Computed values

| Crystal | Space group | Case | Theory | Remark | Isotropic HFC of ⁸⁷Sr [MHz] | ⁸⁷Sr anisotropic hyperfine coupling b (A∥ = a + 2b) [MHz] |
|---|---|---|---|---|---|---|
| tetragonal TiSrO3 | I4/mcm, no. 140 | vacancy on the Ti sublattice adjacent to a vacancy on the O sublattice (V_Ti–V_O), charge -1, spin 1/2, on the O site with 4 Sr and 2 Ti at a mean 2.49 Å, about C1 symmetry, nucleus: Sr with 11 O at 2.49 to 2.92 Å, 2.49 Å from the atom with the most spin | DD-PBE0 on HSE06 geometries | this charge is never the stable one; some of the distortion may be the host's own; the isotropic part lacks core polarization | 3.12 | -0.27 |